Computed values

| crystal | system | method | result |
|---|---|---|---|
| first intermediate in the aqueous cleavage of the Si-O bond of Si(CH3)2(OH)-OSiH3 (a cluster model of a low-k organosilicate) by HF with HCl | 3 further explicit waters, etchant at 1 mol/L, its parts already together, associative path; at this point: adduct | ωB97M-V/SMD//B3LYP-D4 | Wiberg bond order between the central Si and the leaving O 0.64; IAO-derived charge of the silicon center 1.71 e; q_IAO(leaving O) -0.96 e; bond order (Wiberg) of the new Si–F linkage 0.51 |
| third transition state in the aqueous cleavage of the Si-O bond of Si(CH3)(OH)2-OSi(OH)3 (a cluster model of a low-k organosilicate) by HF2⁻ with NH4⁺ | 3 further explicit waters, etchant at 1 mol/L, its parts already together, associative path; at this point: H transfer | ωB97M-V/SMD//B3LYP-D4 | Wiberg bond order between the central Si and the leaving O 0.40; IAO-derived charge of the silicon center 1.83 e; q_IAO(leaving O) -0.93 e |
| the second transition state in the aqueous cleavage of the Si-O bond of Si(OH)3-OB(OH)2 (a cluster model of borosilicate glass) by HF2⁻ with NH4⁺ | 3 further explicit waters, etchant at 1 mol/L, its parts already together, associative path; at this point: 2 H transfers | ωB97M-V/SMD//B3LYP-D4 | Wiberg bond order between the central Si and the leaving O 0.41; IAO-derived charge of the silicon center 1.93 e; q_IAO(leaving O) -0.77 e |
| second saddle point on the path by which water cleaves the Si–O bond of the SiO2 model compound Si(OH)2F-OSi(OH)3 in aqueous solution | 1 further explicit water, in pure water, associative path; at this point: 2 H transfers | ωB97M-V/SMD//B3LYP-D4 | Wiberg bond order between the central Si and the leaving O 0.52; IAO-derived charge of the silicon center 1.92 e; q_IAO(leaving O) -1.04 e |
| intermediate state in Si-O bond cleavage by OH⁻(aq) in SiO2 represented by the cluster Si(OH)F2-OSiH3 | 1 further explicit water, etchant at 1 mol/L, associative path; at this point: adduct | ωB97M-V/SMD//B3LYP-D4 | Wiberg bond order between the central Si and the leaving O 0.66; IAO-derived charge of the silicon center 1.95 e; q_IAO(leaving O) -1.03 e |
| the second intermediate in the aqueous cleavage of the Si-O bond of Si((CH2)3NH2)(OH)2-OSiH3 (a cluster model of a low-k film or a silane's monolayer) by acid hydrolysis with H3O⁺ | 3 further explicit waters, etchant at 1 mol/L, associative path; at this point: adduct | ωB97M-V/SMD//B3LYP-D4 | Wiberg bond order between the central Si and the leaving O 0.53; IAO-derived charge of the silicon center 1.76 e; q_IAO(leaving O) -1.05 e |
| second transition state in the aqueous cleavage of the Si-O bond of Si(CH2CH2CF3)(OH)2-OSiH3 (a cluster model of a low-k film or a silane's monolayer) by HF | 3 further explicit waters, etchant at 1 mol/L, associative path; at this point: H transfer | ωB97M-V/SMD//B3LYP-D4 | Wiberg bond order between the central Si and the leaving O 0.41; IAO-derived charge of the silicon center 1.83 e; q_IAO(leaving O) -0.92 e |
| first intermediate in the aqueous cleavage of the Si-O bond of SiF3-OSi(OH)3 (a cluster model of SiO2) by water (helped by acetic acid) | 3 further explicit waters, etchant at 1 mol/L, associative path; at this point: adduct | ωB97M-V/SMD//B3LYP-D4 | Wiberg bond order between the central Si and the leaving O 0.70; IAO-derived charge of the silicon center 2.05 e; q_IAO(leaving O) -1.03 e |
| second intermediate in the aqueous cleavage of the Si-O bond of Si(OH)3-OB(OH)2 (a cluster model of borosilicate glass) by two HF | 3 further explicit waters, etchant at 1 mol/L, its parts already together, associative path; at this point: adduct | ωB97M-V/SMD//B3LYP-D4 | Wiberg bond order between the central Si and the leaving O 0.35; IAO-derived charge of the silicon center 1.94 e; q_IAO(leaving O) -0.71 e; bond order (Wiberg) of the new Si–F linkage 0.53 |
| transition state no. 3 for Si-O bond cleavage of the SiO2 cluster model Si(OH)F2-OSiH3 by aqueous H3O⁺-assisted acid hydrolysis | 1 further explicit water, etchant at 1 mol/L, associative path; at this point: Si-O breaks and H transfer | ωB97M-V/SMD//B3LYP-D4 | Wiberg bond order between the central Si and the leaving O 0.33; IAO-derived charge of the silicon center 2.02 e; q_IAO(leaving O) -0.81 e |
| third transition state in the aqueous cleavage of the Si-O bond of Si(OH)3-OB(OH)3⁻ (a cluster model of borosilicate glass) by two HF | 3 further explicit waters, etchant at 1 mol/L, its parts already together, associative path; at this point: Si-O breaks | ωB97M-V/SMD//B3LYP-D4 | Wiberg bond order between the central Si and the leaving O 0.21; IAO-derived charge of the silicon center 1.95 e; q_IAO(leaving O) -0.75 e |
| first transition state (TS1) along the pathway by which HF breaks the Si–O bond of Si(OH)3-OSi(OH)3 (a cluster representing SiO2) in water | 1 further explicit water, etchant at 1 mol/L, associative path; at this point: Si-F forms and H transfer | ωB97M-V/SMD//B3LYP-D4 | Wiberg bond order between the central Si and the leaving O 0.65; IAO-derived charge of the silicon center 1.91 e; q_IAO(leaving O) -1.03 e; Wiberg bond index of the forming Si–F bond 0.26 |
| the second transition state in the aqueous cleavage of the Si-O bond of Si(OH)F2-OSiH3 (a cluster model of SiO2) by water | 1 further explicit water, in pure water, associative path; at this point: H transfer | ωB97M-V/SMD//B3LYP-D4 | Wiberg bond order between the central Si and the leaving O 0.68; IAO-derived charge of the silicon center 1.95 e; q_IAO(leaving O) -1.03 e |
| second intermediate in the aqueous cleavage of the Si-O bond of SiF3-OSi(OH)3 (a cluster model of SiO2) by water (helped by F⁻) | 3 further explicit waters, etchant at 1 mol/L, associative path; at this point: adduct | ωB97M-V/SMD//B3LYP-D4 | Wiberg bond order between the central Si and the leaving O 0.59; IAO-derived charge of the silicon center 1.94 e; q_IAO(leaving O) -1.05 e |
| the first transition state in the aqueous cleavage of the Si-O bond of Si(OSiH3)(OH)2-OSiH3 (a cluster model of SiO2) by acid hydrolysis with H3O⁺ | 4 further explicit waters, etchant at 1 mol/L, associative path; at this point: Si-O forms | ωB97M-V/SMD//B3LYP-D4 | Wiberg bond order between the central Si and the leaving O 0.68; IAO-derived charge of the silicon center 1.90 e; q_IAO(leaving O) -1.00 e; Wiberg bond index of the forming Si–O bond 0.23 |
| the second transition state in the aqueous cleavage of the Si-O bond of SiF-O at a corner of the prism Si6O9, on the edge between its two triangles, whose other corners bear H (a cluster model of SiO2) by acid hydrolysis with H3O⁺ | 3 further explicit waters, etchant at 1 mol/L, associative path; at this point: Si-O forms | ωB97M-V/SMD//B3LYP-D4 | Wiberg bond order between the central Si and the leaving O 0.67; IAO-derived charge of the silicon center 1.93 e; q_IAO(leaving O) -1.01 e; Wiberg bond index of the forming Si–O bond 0.06 |